crystal & case & theory & remark & base-10 logarithm of the equilibrium fractional coverage of the intact adsorbate at 250 °C, without reactions \\
\hline
amorphous SiO$_{2}$ with 4.1 OH per 100 Å² of surface & HfI4 adsorbed on a full inhibitor layer of (dimethylamino)trimethylsilane (bound by SiMe3(NMe2) + H* → SiC3H9* + C2H7N; 2.8 per nm²), 1.45 nm² cell, gas at 10 Pa & transition-state theory on r2SCAN+rVV10 & not checked against measurements; one patch of a glass that a learned potential made; the slab has a lower form; with estimated vibrations & -10.7 \\
clean Ru(0001) & RuO4 adsorbed on a full inhibitor layer of trimethylamine (bound by NMe3 → C3H8N* + ½ H2; 3.2 per nm²), less one molecule per cell,, 1.57 nm² cell, gas at 10 Pa & transition-state theory on optB88-vdW//r2SCAN+rVV10 & not checked against measurements; with estimated vibrations & 0.0 \\